DFT results

A substitutional Sn atom complexed with a substitutional C atom in germanium (ground-state structure at each charge state q) was studied in DD-r2SCAN, where its minimum principal component of the elastic dipole tensor for q = 0 (positive = expansive) equals -7.8 eV, its middle principal value of the elastic dipole tensor Pij at q = 0 (positive = expands the crystal) equals -7.8 eV and its highest principal component of the elastic dipole tensor, P_max (charge state 0, positive for expansion of the host) equals -6.6 eV.
Within hybrid DFT (HSE06), a Zr dopant on a Hf site complexed with a Sc dopant on a Hf site in m-hafnia (charge +1, spin 1, about C1 symmetry, nucleus: Zr with 7 O at 2.04 to 2.28 Å, part of the defect, 4.53 Å from the atom with the most spin) is found to have a quadrupolar coupling constant of ⁹¹Zr of -18.2 MHz, a nuclear quadrupole coupling asymmetry η of 0.63, a Voronoi atomic spin population ρ of -0.002 electrons and a d contribution to the site's PAW-sphere spin magnetisation of -0.002 electrons.
An ordered monolayer of the thiol C8H18S (R-SH → RS* + ½ H2, R = octyl) on clean RuAl(110) surface was studied in optB88-vdW on rev-vdW-DF2 geometries (remark: this kind of calculation missed its lab check; r2SCAN+rVV10's magnetism here may be an artefact), where its surface coverage that minimizes the energy per molecule (out of 3.19, 3.99 and 5.32) equals 3.99 molecules/nm².
Within hybrid DFT (HSE06), a Si dopant on an Y site complexed with a Si dopant on an Y site in cubic yttria (Ia-3, cubic) (charge +1, spin 1/2, on the Y site with 6 O at a mean 2.28 Å and the Y site with 6 O at a mean 2.28 Å, about C1 symmetry, nucleus: O with 1 Si at 1.66 Å and 3 Y at 2.56 to 2.81 Å, 2.56 Å from the atom with the most spin) (remark: this charge is never the stable one) is found to have a PAW-sphere p spin population of the atom of 0.005 electrons.
the gas-phase protolysis WOCl4 + CH3SH → WO(CH3S)Cl3 + HCl was studied in r2SCAN-D4//ωB97X-D3(BJ) (remark: the same calculation in ωB97M-V missed its lab check on transition metals' reaction enthalpies), where its reaction enthalpy ΔHr (298 K) equals 9.3 kJ mol⁻¹.
Within rev-vdW-DF2, the reaction CH3C* → CH2C* + H* on Al-terminated NiAl(100) is found to have a C-H separation at the saddle point for the dissociating bond of 1.51 Å, an abs(ν_imag) at the TS, rigid slab of 974 cm^-1, a net QTAIM charge on the adsorbate in the transition state of -1.88 e and a zero-point vibrational energy correction to the forward reaction barrier of -0.15 eV.
Within LAK on r2SCAN geometries, an O atom (bonded to 2 In and 2 Zn at 2.05 to 2.18 Å) in amorphous oxide of In and Zn in the atomic ratio 5:1 (sample 6, generated by quenching, no defect introduced) (remark: such values missed their lab check; a learned potential made the glass) is found to have a ¹⁷O NMR quadrupolar coupling parameter C_Q of -1.48 MHz.
Within DFT (r2SCAN), rhenium (P6_3/mmc, hexagonal) (under (10-10)[-12-10] shear, all other stress components relaxed) (remark: in r2SCAN the structure is unstable, or nearly so, even before it's strained) is found to have a shear-induced dilatation at 1.4% shear strain of 0.0 %, a shear-induced dilatation at 3.5% shear strain of 0.1 %, a shear-induced dilatation at 7% shear strain of 0.2 %, a shear-induced dilatation at 10.5% shear strain of 0.5 %, a shear-induced dilatation at 12.2% shear strain of 0.6 % and a shear-induced dilatation at 14% shear strain of 0.7 %.
Within r2SCAN on r2SCAN+rVV10 geometries, 2H-MoS2 (P63/mmc) with Br on 1% of the S sites (3.7×10²⁰ cm⁻³) (bulk layered crystal, periodic array of neutral dopants, at the undoped r2SCAN+rVV10 lattice, site symmetry m, no spin-orbit coupling) (remark: not checked against measurements; another form is close in energy, and other methods may prefer it) is found to have a calculated mean energy of the majority-spin in-gap impurity band above the valence band maximum of 0.72 eV, a calculated in-gap impurity band minimum above the VBM (majority spin) of 0.69 eV, a calculated top of the spin-up (majority) in-gap impurity band, referenced to the valence band top of 0.75 eV, an occupied fraction of the impurity-derived majority-spin gap states of 99 %, a fraction of the majority-spin in-gap impurity band localized on Br of 10 % and a contribution of the atoms neighboring Br to the majority-spin in-gap impurity band of 60 %.
A Ga atom (bonded to 4 O; to 5 O without the defect; 3.92 Å from the defect) at an O vacancy (charge 0; the missing O was bonded to 2 In and 2 Zn; nearest metals In at 1.6 Å, In at 1.8 Å, Zn at 2.3 Å, Zn at 2.5 Å and Zn at 3.2 Å) in amorphous In-Ga-Zn oxide (In:Ga:Zn = 3:1:1) was studied in DFT (r2SCAN) (remark: not checked against measurements; a learned potential made the glass; includes a lasting rearrangement of the glass; with the core hole its sign may differ), where its initial-state Ga 1s core-level shift (CLS) from the mean Ga binding energy in the defect-free film equals 0.30 eV and its initial-state Ga 1s core-level shift (CLS) from the same atom's binding energy in the pristine structure equals 0.09 eV.
A Zn atom (bonded to 4 O; 3.59 Å from the defect) at interstitial H (charge -1; as H on metal; nearest metals Ga at 1.6 Å, In at 2.3 Å, Zn at 2.7 Å, In at 2.8 Å and In at 3.3 Å) in amorphous In-Ga-Zn-O (In:Ga:Zn = 3:2:1) was studied in HSE06 on r2SCAN geometries (remark: such values missed their lab check; a learned potential made the glass; usually not the lowest form at this charge), where its C_Q(⁶⁷Zn) equals 28.2 MHz.
Zr on Al's site near the interface of amorphous ZrO2 on amorphous Al2O3 (2.0 Å into the amorphous Al2O3 from interface 1, at a site bonded to 5 O) was studied in hybrid DFT (HSE06) (remark: one site in one model), where its integrated spin density in charge state +1 equals 0.00 μ_B, its nearest-neighbor distance of the Zr atom, to O, charge state +1 equals 1.859 Å and its IAO charge of the Zr atom, charge state +1 equals 1.64 e.
Within r2SCAN+rVV10, a shorted capacitor of tetragonal (P4mm) BaTiO3 (001) on SrO-ended SrRuO3(001) and under Al(001) (17 cation planes thick, ending in TiO2, cubic perovskite SrRuO3 and fcc Al strained to fit the film, abrupt single-domain model, polarized away from the top interface, reached by spontaneous reversal from the opposite polarity, planes counted from the interface that the polarization points away from) (remark: not checked against measurements; an electrode reconstructed) is found to have an out-of-plane polar displacement of cations relative to anions in cation layer 1 of 0.26 Å, an out-of-plane polar displacement of cations relative to anions in cation layer 2 of 0.19 Å, an out-of-plane polar displacement of cations relative to anions in cation layer 3 of 0.19 Å, an out-of-plane polar displacement of cations relative to anions in cation layer 4 of 0.17 Å, an out-of-plane polar displacement of cations relative to anions in cation layer 5 of 0.17 Å and an out-of-plane polar displacement of cations relative to anions in cation layer 6 of 0.15 Å.
Within DFT (r2SCAN), an O atom (neighbours Zn at 1.92 Å (which has 4 O), Zn at 2.00 Å (5 O), In at 2.09 Å (5 O), Zn at 2.16 Å (6 O)) in amorphous oxide of In and Zn in the atomic ratio 1:1 (sample 6, generated by quenching, no defect introduced) (remark: not checked against measurements; a learned potential made the glass) is found to have an initial-state O 1s core-level shift (CLS) from the mean O binding energy in the defect-free film of -0.29 eV.
Within rev-vdW-DF2, HCOO on Rh(100) (cell cross-section 1.16 nm^2) is found to have an adlayer formation energy per adsorbate at 0.9 nm⁻², from H2O(g), CH4(g) and H2(g) of 1.02 eV, an adlayer formation energy per adsorbate at 2.6 nm⁻², from H2O(g), CH4(g) and H2(g) of 1.00 eV, an adlayer formation energy per adsorbate at 4.3 nm⁻², from H2O(g), CH4(g) and H2(g) of 0.98 eV, an adlayer formation energy per adsorbate at 5.2 nm⁻², from H2O(g), CH4(g) and H2(g) of 0.98 eV, an adlayer formation energy per adsorbate at 6.9 nm⁻², from H2O(g), CH4(g) and H2(g) of 1.01 eV and an adlayer formation energy per adsorbate at 7.7 nm⁻², from H2O(g), CH4(g) and H2(g) of 1.29 eV.
The recoil ejection of Cl from the surface of initially bare Mo(100), then modified (added Cl: 5.1 per nm²) (kick along the outward normal to the Cl atom, which has 2 Cl-Mo bonds to the surface and is outermost, 0.79 nm² cell at 0 K, one trajectory after a recoil of 4.962 eV) was studied in r2SCAN molecular dynamics, where its maximum attractive force on the departing Cl atom equals 2.37 eV/Å, its displacement of Cl along the outward surface normal at the maximum restoring force equals 0.69 Å, its trajectory angle to the surface normal upon detachment of the chlorine equals 0 degrees, its E_kin,∥(Cl) on clearing the surface equals 0.00 eV, its E_kin of the slab at the instant the ejected Cl clears the surface equals 0.07 eV and its largest substrate-atom displacement u_max at the instant the emitted Cl gets clear equals 0.07 Å.